DFT results

Ba8Ca (I4/mmm), (001) surface, 9.4 Å film | r²SCAN | surface energy γ: 0.33 J/m²
InAl4P5 (100) (No. 82), d_slab = 17.5 Å | PET-OMat-S (machine-learned potential) | surface energy γ: 1.48 J/m²
scheelite-type yttrium orthovanadate (101), d_slab = 4.6 Å | AM05 (remark: doubtful: it includes the strain energy of another functional's geometry) | surface energy γ: 0.65 J/m²
Rb2CuTaSe4 (010) (No. 70), d_slab = 6.9 Å | r²SCAN | surface energy γ: 0.22 J/m²
VWCr2 (110) (No. 225), d_slab = 6.2 Å | MACE-MPA-0 (machine-learned potential) | surface energy γ: 2.93 J/m²
PtAg3 (100) (No. 139), d_slab = 6.1 Å | WC (remark: doubtful: it includes the strain energy of another functional's geometry) | surface energy γ: 1.48 J/m²
Tl2Cu2HfSe4 (010) (No. 12), d_slab = 3.8 Å | HSE | surface energy γ: 0.23 J/m²
CaWF6 (110) (No. 225), d_slab = 8.9 Å | PET-MAD-S 1.6 (machine-learned potential) | surface energy γ: 0.52 J/m²
YNi2Cu4 (101) (No. 139), d_slab = 3.8 Å | mBEEF (remark: doubtful: it includes the strain energy of another functional's geometry) | surface energy γ: 1.63 J/m²
TiAuAl (11-20) (No. 187), d_slab = 4.3 Å | HSE (remark: doubtful: it includes the strain energy of another functional's geometry) | surface energy γ: 1.68 J/m²
Ba2Pt2In (100) (No. 15), d_slab = 10.1 Å | r²SCAN | surface energy γ: 0.60 J/m²
LaRu (11-20) (No. 194), d_slab = 9.7 Å | HISS (remark: doubtful: it includes the strain energy of another functional's geometry) | surface energy γ: 1.17 J/m²